First-principles data

[a dielectric-dependent hybrid + SOC] interface of PbTiO3 with CaSnO3 grown on PbSn0.75Ti0.25O3(001): hole barrier from the first layer into the second = 1.87 eV, theoretical first layer's gap = 2.30 eV, theoretical second layer's gap = 4.61 eV
[a dielectric-dependent hybrid + SOC] β-Al0.25In0.25Ga1.5O3/β-Al1.5In0.25Ga0.25O3 on β-Al0.5Ga1.5O3(−201) (remark: this method failed a lab check: barrier for holes): hole barrier from the first layer into the second = 0.311 eV